First-principles data

| Compound | Symmetry | System | Theory | Remark | Result |
|---|---|---|---|---|---|
| hafnium titanate | Pmmm | uniaxial ε_[100] = -3.6%, ε⊥ = 0 | DFT-r2SCAN | - | reciprocal of the direction-averaged inverse hole effective mass 2.460 m_0; elastic strain energy 25.29 meV/atom; uniaxial stress (tension positive) -19.80 GPa |
| Al3 As2 Sb1 | I-4m2 | ε_[001] = -1.5%, uniaxial | PBE+D3(BJ) | - | reciprocal of the direction-averaged inverse hole effective mass 0.216 m_0 |
| LuScTaNbO8 | P2 | +1.5% biaxial strain in the (010) plane | DFT-PBE | - | reciprocal of the direction-averaged inverse hole effective mass 2.277 m_0; elastic strain energy 5.187 meV/atom; mean in-plane stress σ∥ (positive = tensile) 4.568 GPa |
| Ga3 Lu1 O6 | Cm | (010) in-plane biaxial strain of +1.2% | DFT-PBE | doubtful | reciprocal of the direction-averaged inverse hole effective mass 4.648 m_0 |